Simulation summary

crystal & space group & system & method & remark & result \\
\hline
Ba$_{2}$MgAgAl$_{4}$ & C2/m & -0.8% [010] uniaxial strain & PET-OMat-S (machine-learned potential) & - & energy relative to the unstrained cell 0.313 meV/atom; uniaxial stress, positive in tension -0.424 GPa \\
HfZrTa$_{4}$Mo$_{2}$C$_{6}$ & Pm & -1.5% equibiaxial strain in (010) & MACE-MPA-0 (machine-learned potential) & - & energy relative to the unstrained cell 9.305 meV/atom; mean in-plane stress, positive in tension -8.098 GPa \\
La$_{4}$GeSi$_{3}$ & Pmm2 & +0.75% equibiaxial strain in (001) & PET-MAD-S 1.6 (machine-learned potential) & - & energy relative to the unstrained cell 1.100 meV/atom; mean in-plane stress, positive in tension 0.906 GPa \\
Ti$_{8}$Al$_{4}$CN$_{3}$ & P$\bar{3}$m1 & -2% [1$\bar{1}$00] uniaxial strain & PET-MAD-S 1.6 (machine-learned potential) & - & energy relative to the unstrained cell 4.562 meV/atom; uniaxial stress, positive in tension -5.496 GPa \\
La$_{2}$Cu$_{2}$O$_{5}$ & Pbam & -2.4% equibiaxial strain in (001) & DFT (PBEsol) & doubtful & energy relative to the unstrained cell 11.85 meV/atom \\
C$_{5}$Cl$_{3}$MnO$_{5}$Sn & P2$_{1}$/c & -2% equibiaxial strain in (001) & rVV10 & - & energy relative to the unstrained cell 1.219 meV/atom; mean in-plane stress, positive in tension -0.539 GPa \\
Al$_{4}$Se$_{4}$TeS & Pmm2 & -3% equibiaxial strain in (100) & CHGNet 0.3.0 (machine-learned potential) & - & energy relative to the unstrained cell 5.218 meV/atom; mean in-plane stress, positive in tension -1.059 GPa \\
D024 TiPt3 & P63/mmc & +2% biaxial strain in the (0001) plane & MEAM (force field) & - & energy relative to the unstrained cell 13.52 meV/atom; mean in-plane stress, positive in tension 6.750 GPa \\